Computed values

Q: What does HSE06+D3(BJ) give for rhombohedral La₂Se₂S in R3̄m?
A: The average volume per atom is 29.9 A^3/atom.

Q: What does rVV10 give for trigonal Sn₃VS₇Te in P3m1?
A: The bulk modulus B_0 is 36 GPa.

Task: estimate the DFT (LDA) result for orthorhombic HfRhPtAu in Pmmm (remark: without LO-TO splitting).
Answer: highest optical phonon frequency at Γ 212 cm^-1

Q: What does r2SCAN0 give for ScAs3Se6 in R3m (on the lattice of ScSb3Se6)?
A: The computed electronic band gap is 1.40 eV.